Simulation summary

Task: estimate the DFT-r2SCAN result for magnesium plutonium nitride (Mg4PuN5) (I4/m).
Answer: n-type DOS effective mass 7.5 m_e, effective density of states in the conduction band at 300 K 5.2e+20 per cm³, energy separation to the next conduction band of the same spin 0.00 eV, hole effective mass 2.3 m_e, valence-band density-of-states effective mass 6.0 m_e and valence-band effective DOS at 300 K 3.7e+20 per cm³

Task: estimate the r2SCAN+rVV10 result for C12H8CuN4S2 (C2/c).
Answer: n-type DOS effective mass 13 m_e, effective density of states in the conduction band at 300 K 1.1e+21 per cm³, energy separation to the next conduction band of the same spin 0.00 eV, energy distance to the bottom of the conduction band of opposite spin 0.77 eV, hole effective mass 12 m_e and valence-band density-of-states effective mass 11 m_e

Task: estimate the r2SCAN+U result for Mn3Si3O10 (C2/c).
Answer: n-type DOS effective mass 8.2 m_e, effective density of states in the conduction band at 300 K 5.9e+20 per cm³, energy separation to the next conduction band of the same spin 0.01 eV, hole effective mass 31 m_e, valence-band density-of-states effective mass 15 m_e and valence-band effective DOS at 300 K 1.4e+21 per cm³

Task: estimate the r2SCAN+rVV10 result for β-Nb3Cl8 (R-3m).
Answer: n-type DOS effective mass 10 m_e, effective density of states in the conduction band at 300 K 7.9e+20 per cm³, energy separation to the next conduction band of the same spin 0.27 eV, hole effective mass 4.0 m_e, valence-band density-of-states effective mass 3.2 m_e and valence-band effective DOS at 300 K 1.4e+20 per cm³

Q: What does DFT-r2SCAN give for Zn2GdLaAs2O2 (P4mm)?
A: The n-type DOS effective mass is 0.35 m_e, the effective density of states in the conduction band at 300 K is 5.2e+18 per cm³, the energy separation to the next conduction band of the same spin is 0.33 eV, the hole effective mass is 0.42 m_e, the valence-band density-of-states effective mass is 1.8 m_e and the valence-band effective DOS at 300 K is 5.9e+19 per cm³.

Q: What does DFT-r2SCAN give for europium tantalum oxide (EuTaO4) (P2/c)?
A: The n-type DOS effective mass is 21 m_e, the effective density of states in the conduction band at 300 K is 2.4e+21 per cm³, the energy separation to the next conduction band of the same spin is 3.54 eV, the hole effective mass is 9.3 m_e, the valence-band density-of-states effective mass is 9.4 m_e and the valence-band effective DOS at 300 K is 7.3e+20 per cm³.

Q: What does r2SCAN+rVV10 give for C9H9NO3 (P-1)?
A: The n-type DOS effective mass is 6.3 m_e, the effective density of states in the conduction band at 300 K is 3.9e+20 per cm³, the CB1–CB2 separation is 0.02 eV, the hole effective mass is 5.1 m_e, the valence-band density-of-states effective mass is 6.7 m_e and the valence-band effective DOS at 300 K is 4.3e+20 per cm³.

Q: What does DFT-r2SCAN give for tetragonal TiCaO3?
A: The n-type DOS effective mass is 4.8 m_e, the effective density of states in the conduction band at 300 K is 2.6e+20 per cm³, the CB1–CB2 separation is 0.00 eV, the hole effective mass is 2.1 m_e, the valence-band density-of-states effective mass is 7.6 m_e and the valence-band effective DOS at 300 K is 5.3e+20 per cm³.